{"formula": "orthorhombic Al2O6Se", "sg": "Pnnm", "xc": "DFT (r2SCAN)", "energy separation between the two highest valence bands [eV]": 0.41}
{"formula": "tetragonal Mg3RuSc4", "sg": "P4/mmm", "xc": "DFT (r2SCAN)", "distance between the nearest scandium and ruthenium atoms [Å]": 2.75, "distance between the nearest scandium and magnesium atoms [Å]": 3.17}
{"formula": "Y3ZnAl2", "sg": "P4/mmm", "xc": "DFT (r2SCAN)", "principal EFG component Vzz at the Zn site [×10²¹ V/m²]": 1.77, "(Vxx − Vyy)/Vzz at the Zn site": 0.00, "Zn quadrupolar coupling constant CQ (absolute value) [MHz]": 5.22, "highest nuclear quadrupole resonance frequency of zinc [MHz]": 1.57, "principal EFG component Vzz at the Al site [×10²¹ V/m²]": -0.89, "(Vxx − Vyy)/Vzz at the Al site": 0.00}
{"formula": "Ag2SbTeS4", "sg": "C2/c", "xc": "DFT (r2SCAN)", "distance between the nearest silver and sulfur atoms [Å]": 2.53, "distance between the nearest tellurium and sulfur atoms [Å]": 2.66, "distance between the nearest antimony and sulfur atoms [Å]": 2.78}
{"formula": "orthorhombic In2NiTb", "sg": "Cmcm", "xc": "DFT (r2SCAN)", "In 5p orbital occupancy per atom": 2.3, "normalized first moment of the occupied In 5p projected density of states about EF [eV]": -2.83}
{"formula": "tetragonal calcium wolframate", "sg": "I41/amd", "xc": "DFT (r2SCAN)", "E_form [eV atom⁻¹]": -2.8, "observed": "CaWO4 (I41/a): formation enthalpy = -1645.2 kJ/mol (single crystal, 298 K)"}
{"formula": "ThNiSn", "sg": "F-43m", "xc": "DFT (r2SCAN)", "slope of Eg versus pressure [meV/GPa]": -14.5, "calculated ∂Eg/∂(ln V) [eV]": 1.52, "calculated derivative of the smallest direct gap with respect to ln V [eV]": 1.37, "hydrostatic bulk modulus [GPa]": 105}
{"formula": "monoclinic BaCa2Cl8Sr", "sg": "P2/m", "xc": "r2SCAN+rVV10", "Ba 5p orbital occupancy per atom": 6.0, "VBM-referenced center of mass of the occupied Ba 5p partial DOS [eV]": -10.22, "Cl 3p orbital occupancy per atom": 5.8, "VBM-referenced center of mass of the occupied Cl 3p partial DOS [eV]": -1.01}
{"formula": "orthorhombic AlMo2Ru", "sg": "Immm", "xc": "DFT (r2SCAN)", "lightness (L*)": 79, "a* coordinate in CIELAB color space": -1, "CIELAB yellow-blue coordinate b*": -3, "metric chroma C*ab": 3}
{"formula": "trigonal CNSnY3", "sg": "P-3m1", "xc": "DFT (r2SCAN)", "principal EFG component Vzz at the Sn site [×10²¹ V/m²]": -40.4, "(Vxx − Vyy)/Vzz at the Sn site": 0.00, "principal EFG component Vzz at the C site [×10²¹ V/m²]": -0.08, "(Vxx − Vyy)/Vzz at the C site": 0.00, "principal EFG component Vzz at the N site [×10²¹ V/m²]": 0.15, "(Vxx − Vyy)/Vzz at the N site": 0.00}
{"formula": "orthorhombic BBa2FN2", "sg": "Pnma", "xc": "DFT (r2SCAN)", "⟨q_Bader⟩(Ba) [e]": 1.56, "⟨q_Bader⟩(B) [e]": 2.06, "⟨q_Bader⟩(N) [e]": -2.16, "⟨q_Bader⟩(F) [e]": -0.86}
{"formula": "rhombohedral O12Sc6W", "sg": "R-3", "xc": "DFT (r2SCAN)", "electron density-of-states effective mass [mₑ]": 12, "300 K effective density of conduction-band states NC [cm⁻³]": 1e+21, "energy of the next conduction band above the lowest one [eV]": 0.06, "hole effective mass [mₑ]": 2.4, "hole DOS mass mdh [mₑ]": 2.8, "Nv at 300 K [cm⁻³]": 1.2e+20}